DFT results

first transition state in the aqueous cleavage of the Si-O bond of Si(OH)3-OPO(OH)2 (a cluster model of phosphosilicate glass) by F⁻ with NH4⁺, 3 further explicit waters, etchant at 1 mol/L, its parts already together, associative path; at this point: Si-F forms by B3LYP-D4/C-PCM → Si-O distance (bond to the leaving group) 1.653 Å, magnitude of the imaginary frequency 178 cm-1, Si-F distance (forming bond) 2.238 Å, angle between the forming bond and the bond to the leaving group 82 degrees
Ga vacancy near the interface of SiO2 on the polar faces of Al0.25Ga0.75N, 0.8 Å into the Al0.25Ga0.75N from interface 1, the metal face, (0001), of Al0.25Ga0.75N against SiO2, at a site bonded to 3 N + 1 O by HSE06 (remark: one site in one model; the defect moves or rebonds away from this site) → net spin moment (charge state +3) 0.00 μB, shortest distance across the vacancy, N-N (charge state +3) 1.09 Å
(OH + H)/Ge(100)-(2×1) (one pair per dimer, all OH on one side of the row), Si atom (in Cl3Si; bonded to 3 Cl, and to O of the surface) of reacted SiHCl3 (split into Cl3HOSi (with OH from the slab, with no bond to the surface) and H (on Ge)), areal coverage of 0.78 per square nanometer by HSE06 ΔSCF on r²SCAN+rVV10 geometries (remark: not checked against measurements; other products may be lower) → core-level Si 2p3/2 binding-energy shift (relative to Si bonded to H and 3 Cl in gaseous SiHCl3) -1.20 eV
wurtzite AlN [P63mc], Mo on Al's site, charge 0, spin 1/2, about Cs symmetry, nucleus: Al with 4 N at 1.87 to 1.91 Å, 3.3 Å from the atom with the most spin, mean of 2 alike by DD-PBE0 on HSE06 geometries (remark: the ground state is unsure; the sign means little, as η is near 1) → quadrupole coupling eQVzz/h of ²⁷Al -3.13 MHz
3C-SiC [F-43m, No. 216], C-site B paired with C-site O, 3C polytype, charge +1, Cs symmetry, local vibrational mode: the only one, mainly a stretch of Si-B by r2SCAN (remark: may lie within the host's longitudinal optical band) → share of the mode's kinetic energy (on the defect's B) 0.62, share of the mode's kinetic energy (on a Si 1.85 Å from the defect's B) 0.13, angle of the motion from a ⟨111⟩ direction (for the defect's B) 26 degrees
water-induced Si–Cl bond scission in the Si(SiH3)3–Cl cluster model of post-halogen-etch Si in aqueous media, microsolvated by 4 additional waters, in pure water, associative channel by ωB97M-V/C-PCM//B3LYP-D4 (remark: this method missed its lab check; the change with temperature is unreliable) → log10 of the Eyring rate per bond in s⁻¹ (80 °C, in pure water) 6.3, log10 of the Eyring rate per bond in s⁻¹ (160 °C, in pure water) 5.9
beta-Ga2O3 [C2/m, No. 12], Ga-site Fe paired with Ga-site Mg, charge +1, spin 3/2, on the Ga site with 6 O at a mean 2.00 Å and the Ga site with 6 O at a mean 2.00 Å, about C1 symmetry, nucleus: Fe with 6 O at 1.75 to 1.98 Å, part of the defect and with the most spin by HSE06 (remark: the ground state is unsure) → net spin on the atom (in its Voronoi cell) 2.856 electrons, net s spin on the atom (in its PAW sphere) 0.015 electrons, net p spin on the atom (in its PAW sphere) 0.029 electrons, net d spin on the atom (in its PAW sphere) 2.790 electrons
polar Pca2_1 Hf0.5Zr0.5O2(001) slab between the O faces of two RuO2(100) electrodes shorted together, 8 cation planes thick, ordered alloy, rutile RuO2 strained to fit the film, abrupt single-domain model, polarization counted from cubic fluorite, with 1/2 O removed and 1/2 F added for each outermost cation at its top interface, polarized toward the top interface by spin-polarized r²SCAN+rVV10 on geometries relaxed without spin (remark: not checked against measurements; an electrode reconstructed; an energy is sensitive to spin; the reference film became distorted at an interface; includes any change in the interface's reconstruction) → energy change from the stoichiometric interface (relative to O2 and F2 at 0 K, uncorrected) -1.26 eV per O replaced
rutile SnO2 [P42/mnm], Ca on Sn's site, charge 0, spin 1, about C2v symmetry, nucleus: Sn with 6 O at 2.00 to 2.13 Å, 2.13 Å from the atom with the most spin, mean of 2 alike by DD-PBE0 on HSE06 geometries (remark: the isotropic part lacks core polarization) → isotropic ¹¹⁹Sn hyperfine coupling a 73.7 MHz, axial ¹¹⁹Sn hyperfine coupling b (A∥ = a + 2b) 2.57 MHz
Ta2N [P-31m, No. 162], migration of the Br interstitial, fastest diffusion direction, in the (001) plane, p(HBr) = p(H2) = 1 bar, assuming a dilute solution and no compound formation by RPBE + harmonic transition-state theory on rescaled r²SCAN geometries and vibrations (remark: not checked against measurements; the lowest interstitial has a host atom off its site, which may take a high barrier to reach; in the undisturbed crystal it would dissolve less, bind to vacancies more strongly and perhaps move faster; the small cell strains the interstitial, raising its energy; the small cell strains the saddle, raising its energy; reaching this path from the most stable site may cost more) → log10 of the permeability in atoms/(m s) (100 °C) -104.9, log10 of the permeability in atoms/(m s) (400 °C) -51.1, log10 of the permeability in atoms/(m s) (800 °C) -26.0
baddeleyite (ZrO2), Zr-site Hf paired with an O interstitial, charge +1, spin 1/2, about C1 symmetry, nucleus: O with 1 O at 1.37 Å, 2 Zr at 2.19 to 2.58 Å and 1 Hf at 2.81 Å, part of the defect and with the most spin by HSE06 (remark: this charge is never the stable one) → isotropic ¹⁷O hyperfine coupling a -45.2 MHz, axial ¹⁷O hyperfine coupling b (A∥ = a + 2b) -103 MHz, net spin on the atom (in its Voronoi cell) 0.560 electrons, net s spin on the atom (in its PAW sphere) 0.009 electrons, net p spin on the atom (in its PAW sphere) 0.508 electrons
the aqueous conversion of [Si(C9H6NO)(OH)4]⁻ (trigonal bipyramidal, singlet, ligand bound by 1 phenolic O) to [SiO(C9H6NO)(OH)2]⁻ (tetrahedral, singlet, ligand bound by 1 phenolic O), balanced by liquid water; ligand, in any protonation state: 8-hydroxyquinolinate by ωB97M-V/SMD//B3LYP-D4 with no outer waters (remark: not checked against measurements) → standard Gibbs energy change at 25 °C -1.3 kJ/mol
amorphous In-Ga-Zn oxide (In:Ga:Zn = 2:1:3), O atom (bonded to 1 In, 1 Ga and 2 Zn; 2.76 Å from the defect) at interstitial H (charge -1; as H on metal; nearest metals Zn at 1.6 Å, In at 1.9 Å, Zn at 2.4 Å, Zn at 2.5 Å and Ga at 2.9 Å) by r2SCAN (remark: not checked against measurements; a learned potential made the glass; usually not the lowest form at this charge; without the cell's charged background, about 0.2 eV higher per unit of positive charge; with the core hole its sign may differ) → initial-state O 1s binding-energy shift (relative to its element's mean in the defect-free film) 0.65 eV, initial-state O 1s binding-energy shift (relative to the same atom without the defect) 0.01 eV
amorphous InGaZnO4 surface with 6.9 OH groups per nm², band of the Ga-O stretch of O bonded to Ga and Si (one mode per cell) at the reacting site before the step O-H* + O-SiH2(NEt2)* → (O)2SiH2* + HNEt2 (earlier: SiH2(NEt2)2 binds at O-H and loses NEt2 as HNEt2), 1.2 nm² supercell by r²SCAN+rVV10 (remark: one small patch, and a learned potential made the glass) → mean length of the stretching bonds 1.807 Å, Cartesian force constant between the bond's two atoms (along the bond) 16.6 eV/Å², share of the named motion in the band 59 %
a single Na adatom on Mo(110) by r²SCAN+rVV10 → distance to the nearest Mo atom (at the easiest hop's saddle) 3.10 Å, height above the clean surface's outermost atom (at the easiest hop's saddle) 2.82 Å, Bader charge (at the easiest hop's saddle) 0.81 e, magnitude of its Hirshfeld spin moment (at the easiest hop's saddle) 0.00 μB
bare GaN(10-10), ordered monolayer of the carboxylic acid C12H24O3 (R-COOH → RCOO* + H*, R = 11-hydroxyundecyl, H* on a surface anion), 3.04 molecules per nm², 1 per cell by r²SCAN+rVV10 on rev-vdW-DF2 geometries (remark: this kind of calculation missed its lab check; such changes were mostly too negative) → change in work function on coating (the step in the vacuum level, with no band bending) -1.05 eV